Simulation summary

[r2SCAN on HSE06 geometries] ZB gallium monoarsenide, Pt substituting for Ga, charge 0, spin 3/2, about Td symmetry, nucleus: As with 1 Pt at 2.44 Å and 3 Ga at 2.45 to 2.46 Å, 2.44 Å from the atom with the most spin, mean of 4 alike (remark: the ground state is unsure; the isotropic part lacks core polarization; in a test radical the isotropic part was over 25% off the all-electron value): isotropic ⁷⁵As hyperfine coupling a = 65.3 MHz, axial ⁷⁵As hyperfine coupling b (A∥ = a + 2b) = 20.8 MHz